Calculated properties

amorphous InGaZnO4, 13 O atoms (those within 4 Å of the defect) at an O vacancy (charge 0; the missing O was bonded to 3 In; nearest metals In at 1.7 Å, In at 1.8 Å, In at 2.1 Å, Zn at 3.1 Å and In at 3.2 Å); DFT-r2SCAN (remark: not checked against measurements; a learned potential made the glass); mean initial-state chemical shift in O 1s binding energy with respect to the same sites in the defect-free host: 0.03 eV